Simulation summary

1. Si(110) with one H on each top Si atom versus amorphous SiO2 with 4.1 OH per nm², initial uptake of bis(cyclopentadienyl)ruthenium with no inhibitor, precursor at 10 Pa: transition-state theory on HSE06-D3(BJ)//r2SCAN+rVV10 (no better than guessing on published processes) (remark: r2SCAN+rVV10 missed its lab check on sticking probabilities; first steps on ideal surfaces, not a film's selectivity; one patch of a glass that a learned potential made; the slab has a lower form; this approach missed its lab check on selectivity) log10 of the uptake rate on H-terminated Si(110) over that on SiO2 at 150 °C -9.0, log10 of the uptake rate on H-terminated Si(110) over that on SiO2 at 250 °C -7.9, log10 of the uptake rate on H-terminated Si(110) over that on SiO2 at 350 °C -7.1